Within r²SCAN, AlGaIr (No. 62) is found to have a 3p orbital population per Al atom (occupied states) of 2.0 and a mean energy of the filled aluminum 3p states measured from the Fermi level of -4.41 eV.

Within r²SCAN, O$_{5}$SrTi$_{2}$ (No. 5) is found to have an elastic stiffness constant C$_{44}$ of 99.9 GPa, an elastic stiffness constant C$_{55}$ of 57.2 GPa, an elastic stiffness constant C$_{66}$ of 78.1 GPa, an elastic stiffness constant C$_{15}$ of 0.3 GPa, an elastic stiffness constant C$_{25}$ of -10.1 GPa and an elastic stiffness constant C$_{35}$ of -7.0 GPa.

Within r2SCAN+rVV10, KF·2H2O (Pmc21) is found to have a theoretical bandgap energy of 5.9 eV.

FeRu$_{3}$Sc$_{2}$ (No. 166) was studied in r²SCAN, where its ω$_{p}$ equals 3.83 eV, its root mean square (RMS) electron velocity on the Fermi surface equals 3.62 ×10⁵ m/s, its resistivity–mean free path product (ρλ) equals 13.4 ×10⁻¹⁶ Ω m², its minimum plasma frequency equals 3.40 eV, its largest intraband plasma frequency equals 4.03 eV and its product of resistivity and electron mean free path along the most favourable axis equals 12.4 ×10⁻¹⁶ Ω m².

Rb2CuCo3F12 (P-1) was studied in HSE, where its max. abs. magnetic moment per Co atom (within atomic spheres) equals 3.19 μ_B, its max. abs. magnetic moment per Cu atom (within atomic spheres) equals 0.82 μ_B and its max. abs. magnetic moment per F atom (within atomic spheres) equals 0.14 μ_B.

AuBr$_{4}$Li (No. 14) was studied in r2SCAN+rVV10 shifted to the HSE06 gap, where its static refractive index n(0) equals 2.38, its high-frequency dielectric constant equals 5.68, its n at 589 nm equals 2.98, its long-wavelength refractive-index anisotropy equals 0.387, its birefringence Δn at 589 nm equals 0.670 and its optical absorption edge at 1 μm⁻¹ (direct transitions only) equals 2.00 eV.

ordered Rb₀.₅K₀.₅HBr₂ (I422) was studied in r2SCAN+rVV10, where its m*$_{DOS}$ (electrons) equals 0.35 m_0, its N$_{C}$ (300 K) equals 5.3e+18 per cm³, its spacing of the two lowest CBs equals 1.23 eV, its hole mass equals 1.3 m_0, its hole DOS mass m$_{dh}$ equals 6.3 m_0 and its valence band effective density of states N$_{v}$ at room temperature equals 4e+20 per cm³.

Within r²SCAN, Mg2RhB6 (Pbam) is found to have a theoretical bandgap energy of 0.0 eV.

Within r2SCAN+rVV10, C8H20N6S2 (Cc) is found to have a shortest H–N bond length of 1.01 Å, a shortest C–H bond length of 1.09 Å, a shortest C–N bond length of 1.33 Å and a shortest C–S bond length of 1.72 Å.

Br$_{6}$I$_{2}$K$_{3}$U (No. 12) was studied in r2SCAN+U, where its net magnetization equals 0.1 μ_B/atom.

Within r²SCAN, Y2ZnGa8 (P4/mmm) is found to have an average volume per atom of 19 Å³/atom.

Within r²SCAN, Cu$_{2}$PdPt (No. 65) is found to have a modulus of elasticity in shear of 56.0 GPa, a Young modulus of 153 GPa, a Poisson ratio (ν) of 0.37, a volumetric mass density of 13.3 g cm⁻³, a bulk modulus of elasticity of 194 GPa and a universal anisotropy of 2.7.